Within optB86b-vdW+U+SOC, Mg3Gd in Fm-3m (remark: not the ground state) is found to have a density of states within about 0.2 eV of the Fermi energy of 0.465 states/eV per atom, a maximum site-projected spin moment of 6.950 Bohr magnetons and a magnitude of the largest atomic orbital magnetic moment of 0.006 Bohr magnetons.

A thin (110)-oriented layer of PtPdTe<sub>4</sub> (about 12 Å thick (on the ordered crystal's own axes)) was studied in r2SCAN, where its density of states within about 0.2 eV of the Fermi energy equals 0.459 states/eV per atom.

Within HSE06, MgIr<sub>2</sub>Zn<sub>6</sub> in R-3m is found to have a density of states within about 0.2 eV of the Fermi energy of 0.201 states/eV per atom.

Within SOGGA, the (100) surface of VRh2Ga in I4/mmm (7.8 Å film) is found to have a density of states within about 0.2 eV of the Fermi energy of 1.045 states/eV per atom, a spin polarization near E<sub>F</sub> of 30.08 % and a maximum site-projected spin moment of 1.569 Bohr magnetons.

The (110) surface of MgNb2Ir3 in P4/mmm (4.1 Å film) was studied in optB88-vdW (remark: doubtful), where its density of states within about 0.2 eV of the Fermi energy equals 0.715 states/eV per atom.

Within HSE03, Y<sub>2</sub>Rh<sub>2</sub>Zn (0 1 0) in Immm (11.6 Å film) is found to have a density of states within about 0.2 eV of the Fermi energy of 0.416 states/eV per atom.

Within LDA, the (010) surface of FeCoNi3 in Cmcm (17.3 Å film) is found to have a density of states within about 0.2 eV of the Fermi energy of 1.052 states/eV per atom, a spin polarization near E<sub>F</sub> of -66.95 % and a maximum site-projected spin moment of 2.674 Bohr magnetons.

Within r2SCAN, Pd<sub>2</sub>Ni<sub>3</sub>GeSi<sub>3</sub> in Amm2 is found to have a density of states within about 0.2 eV of the Fermi energy of 0.335 states/eV per atom.